## tetragonal Pt2AuCu9 [P4/mmm]
r2SCAN+SOC results
electronic density of states near the Fermi level (within about 0.4 eV): 0.326 states/eV per atom

## monoclinic Hf8C3N2 [C2/m], neutral vacant Hf site (next to 3 C and 1 N), simulation box of 26 atoms
r2SCAN results
electronic density of states near the Fermi level (within about 0.4 eV): 0.369 states/eV per atom

## EuAl2Ge2 [P-3m1], neutral Al-on-Eu antisite, 30-atom cell
HSE06 results
electronic density of states near the Fermi level (within about 0.4 eV): 0.151 states/eV per atom
spin polarization P close to the Fermi level: 22.39 %
net magnetic moment of the simulation cell (spin only): 35.29 Bohr magnetons
largest atomic spin magnetic moment: 6.947 Bohr magnetons

## orthorhombic La2TiIr4Ge3 [C222]
HSE06 results
electronic density of states near the Fermi level (within about 0.4 eV): 0.474 states/eV per atom

## orthorhombic Ba2PdCu3Sb4 [C222]
r2SCAN results
remark: doubtful
electronic density of states near the Fermi level (within about 0.4 eV): 0.369 states/eV per atom

## tetragonal MnGaGe [P4/nmm], substitutional Cu on the Ga site, site fraction 1/8
HSEsol results
electronic density of states near the Fermi level (within about 0.4 eV): 0.315 states/eV per atom
spin polarization P close to the Fermi level: -25.74 %
net magnetic moment of the simulation cell (spin only): 25.72 Bohr magnetons
largest atomic spin magnetic moment: 3.494 Bohr magnetons

## W3ReS7Se [P3m1], F substituting for S (site 7 of 7), 1 in 21
HISS results
electronic density of states near the Fermi level (within about 0.4 eV): 0.221 states/eV per atom

## ScSn2Ge [Cmcm]
r2SCAN results
electronic density of states near the Fermi level (within about 0.4 eV): 0.362 states/eV per atom

## tetragonal V3Mo2Pd [P4/mmm], neutral vacant Pd site, simulation box of 24 atoms
HISS results
electronic density of states near the Fermi level (within about 0.4 eV): 0.539 states/eV per atom

## monoclinic Y4InS2 [P21/m], substitutional Sn on the In site, site fraction 1/4
r2SCAN-L results
electronic density of states near the Fermi level (within about 0.4 eV): 0.628 states/eV per atom

## orthorhombic Hf6Fe5Ni [Immm]
mBEEF results
electronic density of states near the Fermi level (within about 0.4 eV): 0.551 states/eV per atom

## paramontroseite VO2 [Pnma]
vdW-DF-cx results
electronic density of states near the Fermi level (within about 0.4 eV): 0.513 states/eV per atom
spin polarization P close to the Fermi level: 90.43 %
largest atomic spin magnetic moment: 1.006 Bohr magnetons

## tetragonal BaTiRhP2 [I-4m2]
PBEsol results
electronic density of states near the Fermi level (within about 0.4 eV): 0.475 states/eV per atom

## monoclinic Ta2Nb5V5 [P2/m]
PBEsol results
electronic density of states near the Fermi level (within about 0.4 eV): 1.492 states/eV per atom

## cubic Cu4Al [P213], substitutional Pb on the Al site, dopant: Pb, 25%
LDA results
electronic density of states near the Fermi level (within about 0.4 eV): 0.233 states/eV per atom

## Sc5GaTe4 [I4/m], neutral Sc vacancy (next to 1 Ga and 5 Te), 30-atom cell
r2SCAN+SOC results
electronic density of states near the Fermi level (within about 0.4 eV): 0.398 states/eV per atom

## monoclinic Co3Si4 [C2/m]
r2SCAN results
electronic density of states near the Fermi level (within about 0.4 eV): 0.703 states/eV per atom

## rocksalt ZrC [Fm-3m], substitutional Ga on the Zr site, site fraction 1/16
OFR2 results
electronic density of states near the Fermi level (within about 0.4 eV): 0.232 states/eV per atom

## hexagonal NbAu2 [P6/mmm], substitutional Mo on the Nb site, site fraction 1/9
PBEsol results
electronic density of states near the Fermi level (within about 0.4 eV): 0.441 states/eV per atom

## L12 TiAl3
r2SCAN+SOC results
electronic density of states near the Fermi level (within about 0.4 eV): 0.515 states/eV per atom

## tetragonal Pt3AgZn2 [P4/mmm], neutral Ag-on-Pt antisite (next to 4 Pt and 8 Zn), simulation box of 24 atoms
AM05 results
electronic density of states near the Fermi level (within about 0.4 eV): 0.282 states/eV per atom

## hexagonal Nb3MoN4 [P-6m2], substitutional C on the N site (next to 6 Nb), site fraction 1/16
r2SCAN+SOC results
electronic density of states near the Fermi level (within about 0.4 eV): 0.321 states/eV per atom

## FeSi [Pm-3m], Ge substituting for Fe, 1 in 16
PBEsol results
electronic density of states near the Fermi level (within about 0.4 eV): 0.601 states/eV per atom

## monoclinic Ni5Ge [C2/m]
r2SCAN results
electronic density of states near the Fermi level (within about 0.4 eV): 0.981 states/eV per atom
spin polarization P close to the Fermi level: -48.41 %
largest atomic spin magnetic moment: 0.442 Bohr magnetons